Calculated properties

[r²SCAN] TaN (tantalum(III) nitride) (#189), interstitial I atom, another low site, I takes a site of N and pushes that atom out, I next to 5 Ta and 5 N, host Ta/N displaced off the lattice sites, 0.41 Å from the nearest ideal N site: lowest of the three local vibrational mode energies of I (host atoms fixed) = 28 meV, intermediate ħω of the three localized I modes in a rigid host lattice = 30 meV, highest I vibrational frequency ħω in the rigid-lattice approximation = 37 meV